{"compound": "Ga3SnRu4(BO3)8", "space_group": "P-1", "method": "r2SCAN", "remark": "the magnetic order is undecided", "magnetic moment [μB/atom]": 0.07}
{"compound": "Ba3O2Te", "space_group": "Immm", "method": "RPBE", "adsorption energy of H2O by RPBE [eV]": -0.61}
{"compound": "hexagonal tantalum vanadium nitride (Ta3VN4)", "space_group": "P-6m2", "method": "r2SCAN", "bulk modulus [GPa]": 348}
{"compound": "rhombohedral Ti3B2N2", "space_group": "R-3m", "system": "neutral missing B atom (V(B))", "method": "r²SCAN with the RPA's correction", "energy of a vacancy of B with the RPA's correction [eV]": 2.52}
{"compound": "tetragonal CoCu3Al4 intermetallic", "space_group": "P4/mmm", "method": "r2SCAN", "shear modulus [GPa]": 72, "Young's modulus [GPa]": 186}
{"compound": "triclinic GaAlAs2O8", "space_group": "P-1", "method": "HSE06", "theoretical band gap [eV]": 4.22}
{"compound": "Heusler YAu2In", "system": "(110) face", "method": "BEEF-vdW, on RPBE's structures", "adsorption energy of H by BEEF-vdW [eV]": 0.11, "adsorption energy of S by BEEF-vdW [eV]": -1.92, "adsorption energy of H less that of S by BEEF-vdW [eV]": 2.03}
{"compound": "trigonal Sm18Si4As17", "space_group": "P-3m1", "method": "r2SCAN", "density [g/cm³]": 6.85, "states at Fermi level [per eV per atom]": 0.125}